| formula | symmetry | system | method | remark | result |
|---|---|---|---|---|---|
| Cd2HgTe3 | Cc | Al substituting for Hg, 1 in 6 | HSE06 | doubtful | substitutional energy 0.40 eV |
| SrRh2Ga2 | I4/mmm | (100) surface, 8.6 Å film | LDA | doubtful: it includes the strain energy of another functional's geometry | specific surface energy 1.55 J/m² |
| tetragonal Sr₂SnO₄ (distrontium stannate) | P4₂/ncm | Pb_Sn defect, substitution level 1/4 | HSE06 | - | a 5.853 angstrom; length of lattice vector c 12.38 angstrom; mean dopant–neighbour distance over the 6 closest atoms 2.133 angstrom; atomic volume change ΔΩ/Ω0 2.121 % |
| tetragonal CuAu₅Mn | P4/mmm | neutral Va_Cu defect, 28-atom supercell | HSE06 | - | N(E) within ~0.4 eV of EF 0.186 states/eV per atom; degree of spin polarisation around EF -0.86 %; net spin magnetisation per cell 19.42 μ_B; largest on-site spin moment 4.623 μ_B |
| Hf2Ta3Nb3C8 | C2/m | N substituting for C (next to 1 Hf, 2 Nb and 3 Ta), 12.5% N | optB86b-vdW | - | N(E) within ~0.4 eV of EF 0.297 states/eV per atom |
| rhombohedral Li₂SeI₆ | R3̄ | ultrathin sheet, 3-layer stack | r2SCAN+D3(BJ) | - | energy of cleavage 0.23 J/m² |
| trigonal Mn₄NbZr | P3̄m1 | - | PET-OMat-S (machine-learned potential) | - | B0 175 GPa |
| AlRu₄Ta₂Ti | - | slab cut parallel to the (110) plane, approx. thickness 9 Å, Ag instead of the outermost Al | SOGGA | - | theoretical energy gap 0.00 eV |